Simulation summary

We ran r²SCAN+rVV10 on initially bare (110)-oriented rutile GeO2 after replacement of 2.8 × 10¹⁴ O atoms/cm² with 2 Br per atom removed (1.07 nm² supercell) (remark: from a provisional projection; sensitive to the slab's thickness) and found that its ICOHP(Br-Ge), mean for added Br bonded to 2 Ge is -4.02 eV and its mean ICOBI per Br–Ge bond, added Br with 2 Ge neighbours is 0.54.